DFT results

AlNiRuNb [No. 119], under an applied pressure of 4 GPa | HSE03+SOC | DOS near EF (about ±0.2 eV) 0.193 states/eV per atom | average vF 2.682 10⁵ m/s
VWS4 [Amm2] | HSE06+D3(BJ) (remark: doubtful) | volume 16.4 Å³ per atom